1. Cu4HfTe4 (I-42m), (101)-oriented surface, terminated by a half-occupied layer of Cu over Te: r2SCAN+rVV10 energy of the lowest unoccupied surface state below the CBM 0.15 eV, isotropic surface stress f (tensile positive) -0.3 N/m
2. BiMnGaO5 (Pbam), (001)-oriented surface, terminated by a half-occupied layer of Bi2O2 over MnO2: r2SCAN+U energy of the lowest unoccupied surface state below the CBM 0.30 eV, isotropic surface stress f (tensile positive) 1.2 N/m
3. Fe10O11 (P-1), (101) surface, ending in O over Fe: r2SCAN+U energy of the lowest unoccupied surface state below the CBM 0.23 eV, isotropic surface stress f (tensile positive) 2.4 N/m
4. paramelaconite (Cu4O3), (100)-oriented surface, terminated by a half-occupied layer of Cu over Cu2O3: r2SCAN energy of the lowest unoccupied surface state below the CBM 0.43 eV, isotropic surface stress f (tensile positive) 1.6 N/m
5. 2H-CuInO2 (P63/mmc), (10-12) surface, ending in O over CuO: r2SCAN energy of the lowest unoccupied surface state below the CBM 0.21 eV, isotropic surface stress f (tensile positive) 1.7 N/m
6. Ba5ZrN4F2 (Amm2), (010) surface, ending in F over 2 Ba: r2SCAN (remark: The ionisation energy lies outside the usual range, so it may be wrong) energy of the lowest unoccupied surface state below the CBM 0.82 eV, isotropic surface stress f (tensile positive) 0.7 N/m
7. YWN3 (C2/c), (11-1)-oriented surface, terminated by W over YN: r2SCAN energy of the lowest unoccupied surface state below the CBM 2.42 eV, isotropic surface stress f (tensile positive) 1.3 N/m
8. Sr2CoSi2O7 (P-42_1m), (101)-oriented surface, terminated by O (out of 3 O) over Sr, 2 O (out of 3 O) and Si: r2SCAN+U energy of the lowest unoccupied surface state below the CBM 0.60 eV, isotropic surface stress f (tensile positive) 0.1 N/m